DFT results

DFT (PBEsol) predicts that trigonal SrCoO6I in P312 has a GH of 52.08 GPa, a Young's modulus (Voigt–Reuss–Hill average) of 134.7 GPa, an elastic constant C11 of 230.9 GPa, an elastic constant C12 of 101.1 GPa and an elastic constant C13 of 59.42 GPa. MACE-MPA-0 (machine-learned potential) gives CdGa4Bi4Se in R3m a GH of 16.53 GPa, a Young's modulus (Voigt–Reuss–Hill average) of 43.84 GPa, an elastic constant C11 of 69.06 GPa, an elastic constant C12 of 31.12 GPa, an elastic constant C13 of 26.12 GPa and an elastic constant C33 of 73.14 GPa.